formula, case, method, remark, "lg of the uptake rate on surface-oxidised Cu relative to that on SiO2, at 250 °C", "lg of the uptake rate on surface-oxidised Cu relative to that on SiO2, at 350 °C"
"OH-terminated Cu2O(100) (5.6 bridging groups per nm², a model for native Cu oxide) relative to OH-terminated amorphous SiO2 (4.1 groups per nm²)", "initial uptake of bis(acetylacetonato)dicarbonylruthenium with no inhibitor, p_precursor = 10 Pa", transition-state theory on r2SCAN+rVV10 (no better than guessing on published processes), "this method missed its lab check on sticking probabilities; first steps on ideal surfaces, not a film's selectivity; one patch of a glass that a learned potential made; the slab has a lower form; this approach missed its lab check on selectivity; uptake on SiO2 is rough; uptake on oxidised Cu is rough", 2.9, 1.6